Crystal & Space group & Case & Functional & Remark & Result \\
\hline
monoclinic HfO2 & P21/c & W on Hf's site next to a vacancy of O, on the O site with 3 Hf neighbours at a mean 2.08 Å, net spin 3 μB at charge -1 and 2 μB at charge -2 & DD-r²SCAN & the spin is unsure; the host also self-traps holes; such values missed their lab check & vertical emission energy if radiative (hole capture at charge -2) 4.42 eV; vertical photoionization energy (hole release from charge -1) 6.48 eV \\
β-Si3N4 & - & Hf substituting for Si next to a N-site vacancy, on the N site with 3 Si neighbours at a mean 1.73 Å, net spin 1 μB at charge 0 and 0 μB at charge -1 & DD-r²SCAN & such values missed their lab check & vertical emission energy if radiative (electron capture at charge 0) 2.62 eV; vertical photoionization energy (electron release from charge -1) 4.21 eV; vertical emission energy if radiative (hole capture at charge -1) 2.74 eV; vertical photoionization energy (hole release from charge 0) 4.33 eV \\
4H-SiC & P63mc & As on Si's site next to Cl on C's site, on the hexagonal site of Si and the quasi-cubic site of C, net spin 0 μB at charge +2 and 1 μB at charge +1, in a metastable form at charge +1 & DFT-r2SCAN & such energies were too low in their lab check & vertical emission energy if radiative (electron capture at charge +2) 0.32 eV; vertical photoionization energy (electron release from charge +1) 1.34 eV; vertical emission energy if radiative (hole capture at charge +1) 1.26 eV; vertical photoionization energy (hole release from charge +2) 2.29 eV \\
diamond cubic Si & Fd-3m & Sb on Si's site next to interstitial C, net spin 0 μB at charge +1 and 1 μB at charge 0 & HISS & such values missed their lab check & vertical emission energy if radiative (electron capture at charge +1) 0.43 eV; vertical photoionization energy (electron release from charge 0) 0.74 eV; vertical emission energy if radiative (hole capture at charge 0) 0.68 eV; vertical photoionization energy (hole release from charge +1) 1.00 eV \\
MgO & Fm-3m & Co on Mg's site, net spin 3 μB at charge 0 and 2 μB at charge -1 & HISS & such values missed their lab check & vertical emission energy if radiative (electron capture at charge 0) 0.82 eV; vertical photoionization energy (electron release from charge -1) 3.39 eV; vertical emission energy if radiative (hole capture at charge -1) 4.42 eV; vertical photoionization energy (hole release from charge 0) 6.99 eV \\
zinc-blende GaAs & - & Sn substituting for As, net spin 1 μB at charge 0 and 0 μB at charge -1 & HISS & such values missed their lab check & vertical emission energy if radiative (electron capture at charge 0) 1.18 eV; vertical photoionization energy (hole release from charge 0) 0.54 eV \\
rutile TiO2 & - & Cu substituting for Ti, net spin 2 μB at charge -1 and 1 μB at charge -2 & DFT-r2SCAN & depends on the cell's size; such energies were too low in their lab check & vertical emission energy if radiative (electron capture at charge -1) 0.92 eV; vertical photoionization energy (electron release from charge -2) 2.18 eV \\
zinc-blende GaP & F-43m, cubic & Cl substituting for P, net spin 0 μB at charge +2 and 1 μB at charge +1 & DFT-HSE06 & one charge is never the lowest (negative U); such energies were too low in their lab check & vertical emission energy if radiative (electron capture at charge +2) 0.57 eV; vertical photoionization energy (electron release from charge +1) 0.68 eV; vertical emission energy if radiative (hole capture at charge +1) 1.58 eV; vertical photoionization energy (hole release from charge +2) 1.69 eV \\
monoclinic ZrO2 & P21/c, monoclinic & Zr self-interstitial, net spin 1 μB at charge +3 and 0 μB at charge +2 & DFT-HSE06 & the host also self-traps holes; such energies were too low in their lab check & vertical emission energy if radiative (hole capture at charge +2) 2.88 eV; vertical photoionization energy (hole release from charge +3) 4.38 eV \\
C & Fd-3m & Mg on C's site, net spin 3 μB at charge +1 and 2 μB at charge 0 & DD-r²SCAN & such values missed their lab check & vertical emission energy if radiative (electron capture at charge +1) 3.96 eV; vertical photoionization energy (electron release from charge 0) 4.30 eV; vertical emission energy if radiative (hole capture at charge 0) 1.29 eV; vertical photoionization energy (hole release from charge +1) 1.63 eV \\
β-Ga2O3 & C2/m & N on O's site next to a vacancy of O, on the O site with 3 Ga neighbours at a mean 1.91 Å and the O site with 4 Ga neighbours at a mean 2.01 Å, net spin 1 μB at charge 0 and 0 μB at charge -1, in a metastable form at charge -1 & DFT-r2SCAN & one charge is never the lowest (negative U); the host also self-traps holes; such energies were too low in their lab check & vertical emission energy if radiative (hole capture at charge -1) 1.28 eV \\
sphalerite (ZnS) & - & Zn-site vacancy, net spin 1 μB at charge +1 and 0 μB at charge 0 & DD-r²SCAN & such values missed their lab check & vertical emission energy if radiative (electron capture at charge +1) 3.03 eV; vertical photoionization energy (hole release from charge +1) 0.91 eV \\
wurtzite AlN & - & Ge substituting for Al next to a N-site vacancy, net spin 0 μB at charge -2 and 1 μB at charge -3 & HISS & such values missed their lab check & vertical emission energy if radiative (electron capture at charge -2) 0.25 eV; vertical photoionization energy (electron release from charge -3) 2.28 eV; vertical emission energy if radiative (hole capture at charge -3) 4.34 eV; vertical photoionization energy (hole release from charge -2) 6.36 eV \\
h-BN & - & B-on-N antisite, net spin 1 μB at charge +1 and 0 μB at charge 0 & DFT-HSE06 & such energies were too low in their lab check & vertical emission energy if radiative (electron capture at charge +1) 3.58 eV; vertical photoionization energy (hole release from charge +1) 1.96 eV \\